{"formula": "V4CdO10", "sg": "Amm2", "case": "-0.75% uniaxial strain along [001]", "xc": "PBEsol+DMFT", "maximum long-time d-shell magnetic moment in the paramagnetic phase [Bohr magnetons]": 1.019, "largest equal-time local magnetic moment of any d shell [Bohr magnetons]": 1.622}
{"formula": "NbCoSe2", "sg": "P-4m2", "case": "+3.6% equibiaxial strain in (001)", "xc": "PBEsol+DMFT", "maximum long-time d-shell magnetic moment in the paramagnetic phase [Bohr magnetons]": 0.557, "largest equal-time local magnetic moment of any d shell [Bohr magnetons]": 1.726, "quasiparticle mass enhancement 1/Z": 1.696}
{"formula": "Pt3AgNi4", "sg": "P2/m", "xc": "PBEsol+DMFT", "maximum long-time d-shell magnetic moment in the paramagnetic phase [Bohr magnetons]": 0.591, "largest equal-time local magnetic moment of any d shell [Bohr magnetons]": 1.055, "quasiparticle mass enhancement 1/Z": 2.344}
{"formula": "Ag2Li2TiS4", "sg": "C2", "xc": "PBEsol+DMFT", "maximum long-time d-shell magnetic moment in the paramagnetic phase [Bohr magnetons]": 0.041, "largest equal-time local magnetic moment of any d shell [Bohr magnetons]": 1.514}
{"formula": "WMn2Ge", "sg": "P4/mmm", "case": "+2.25% equibiaxial strain in (001)", "xc": "PBEsol+DMFT", "maximum long-time d-shell magnetic moment in the paramagnetic phase [Bohr magnetons]": 0.483, "largest equal-time local magnetic moment of any d shell [Bohr magnetons]": 2.003, "quasiparticle mass enhancement 1/Z": 1.502}
{"formula": "Co2Au6Ni", "sg": "Fmmm", "xc": "PBEsol+DMFT", "maximum long-time d-shell magnetic moment in the paramagnetic phase [Bohr magnetons]": 1.814, "largest equal-time local magnetic moment of any d shell [Bohr magnetons]": 1.938}
{"formula": "Mn4GaC2As", "sg": "P-6m2", "xc": "PBEsol+DMFT", "maximum long-time d-shell magnetic moment in the paramagnetic phase [Bohr magnetons]": 1.653, "largest equal-time local magnetic moment of any d shell [Bohr magnetons]": 2.460}
{"formula": "Nb3MnO6", "sg": "P6322", "xc": "PBEsol+DMFT", "maximum long-time d-shell magnetic moment in the paramagnetic phase [Bohr magnetons]": 4.786, "largest equal-time local magnetic moment of any d shell [Bohr magnetons]": 4.809}
{"formula": "Nd2CuO4", "sg": "I4/mmm", "xc": "PBEsol+DMFT", "maximum long-time d-shell magnetic moment in the paramagnetic phase [Bohr magnetons]": 0.199, "largest equal-time local magnetic moment of any d shell [Bohr magnetons]": 0.770, "quasiparticle mass enhancement 1/Z": 1.758}
{"formula": "FePtSe", "sg": "P-3m1", "case": "on the lattice of FeNiSe", "xc": "PBEsol+DMFT", "maximum long-time d-shell magnetic moment in the paramagnetic phase [Bohr magnetons]": 2.417, "largest equal-time local magnetic moment of any d shell [Bohr magnetons]": 2.678}
{"formula": "cubic PbVO3", "xc": "PBEsol+DMFT", "maximum long-time d-shell magnetic moment in the paramagnetic phase [Bohr magnetons]": 0.425, "largest equal-time local magnetic moment of any d shell [Bohr magnetons]": 1.587, "quasiparticle mass enhancement 1/Z": 1.654}
{"formula": "RhAgP2O8", "sg": "C2/m", "case": "+1% biaxial strain in the (001) plane", "xc": "PBEsol+DMFT", "maximum long-time d-shell magnetic moment in the paramagnetic phase [Bohr magnetons]": 0.033, "largest equal-time local magnetic moment of any d shell [Bohr magnetons]": 1.083}
{"formula": "Sc2ZrTiCo4", "sg": "P4/mmm", "case": "+3.6% equibiaxial strain in (100)", "xc": "PBEsol+DMFT", "maximum long-time d-shell magnetic moment in the paramagnetic phase [Bohr magnetons]": 0.463, "largest equal-time local magnetic moment of any d shell [Bohr magnetons]": 1.629, "quasiparticle mass enhancement 1/Z": 1.770}
{"formula": "Nb2SiC", "sg": "P63/mmc", "xc": "PBEsol+DMFT", "maximum long-time d-shell magnetic moment in the paramagnetic phase [Bohr magnetons]": 0.015, "largest equal-time local magnetic moment of any d shell [Bohr magnetons]": 1.687, "quasiparticle mass enhancement 1/Z": 1.057}
{"formula": "LiMnN", "sg": "Pmn21", "xc": "PBEsol+DMFT", "maximum long-time d-shell magnetic moment in the paramagnetic phase [Bohr magnetons]": 1.230, "largest equal-time local magnetic moment of any d shell [Bohr magnetons]": 2.307, "quasiparticle mass enhancement 1/Z": 3.091}
{"formula": "Fe4IrCoSi2", "sg": "P-4m2", "xc": "PBEsol+DMFT", "maximum long-time d-shell magnetic moment in the paramagnetic phase [Bohr magnetons]": 2.488, "largest equal-time local magnetic moment of any d shell [Bohr magnetons]": 2.711}
{"formula": "Mg2NiAl", "sg": "P63/mmc", "case": "uniaxial strain ε = -1.5% along [1-100]", "xc": "PBEsol+DMFT", "maximum long-time d-shell magnetic moment in the paramagnetic phase [Bohr magnetons]": 0.028, "largest equal-time local magnetic moment of any d shell [Bohr magnetons]": 0.900, "quasiparticle mass enhancement 1/Z": 1.065}
{"formula": "TiSnNbS6", "sg": "P-31c", "xc": "PBEsol+DMFT", "maximum long-time d-shell magnetic moment in the paramagnetic phase [Bohr magnetons]": 0.131, "largest equal-time local magnetic moment of any d shell [Bohr magnetons]": 1.646, "quasiparticle mass enhancement 1/Z": 1.097}
{"formula": "MnFe2Ga", "sg": "P4/mmm", "xc": "PBEsol+DMFT", "remark": "not the ground state", "maximum long-time d-shell magnetic moment in the paramagnetic phase [Bohr magnetons]": 2.442, "largest equal-time local magnetic moment of any d shell [Bohr magnetons]": 2.932}
{"formula": "Hf3Pd2Al3", "sg": "P-62m", "xc": "PBEsol+DMFT", "maximum long-time d-shell magnetic moment in the paramagnetic phase [Bohr magnetons]": 0.036, "largest equal-time local magnetic moment of any d shell [Bohr magnetons]": 0.846, "quasiparticle mass enhancement 1/Z": 1.006}
{"formula": "AgFe2SbTe4", "sg": "Aem2", "xc": "PBEsol+DMFT", "remark": "not the ground state", "maximum long-time d-shell magnetic moment in the paramagnetic phase [Bohr magnetons]": 2.836, "largest equal-time local magnetic moment of any d shell [Bohr magnetons]": 2.934}
{"formula": "VFeCoAu", "sg": "Pmmm", "xc": "PBEsol+DMFT", "maximum long-time d-shell magnetic moment in the paramagnetic phase [Bohr magnetons]": 0.872, "largest equal-time local magnetic moment of any d shell [Bohr magnetons]": 2.014, "quasiparticle mass enhancement 1/Z": 2.002}
{"formula": "TaNbS4", "sg": "P-3m1", "case": "-2% equibiaxial strain in (0001)", "xc": "PBEsol+DMFT", "maximum long-time d-shell magnetic moment in the paramagnetic phase [Bohr magnetons]": 0.219, "largest equal-time local magnetic moment of any d shell [Bohr magnetons]": 1.688, "quasiparticle mass enhancement 1/Z": 1.072}
{"formula": "FeSn2", "sg": "Fmmm", "xc": "PBEsol+DMFT", "maximum long-time d-shell magnetic moment in the paramagnetic phase [Bohr magnetons]": 1.180, "largest equal-time local magnetic moment of any d shell [Bohr magnetons]": 2.004, "quasiparticle mass enhancement 1/Z": 3.139}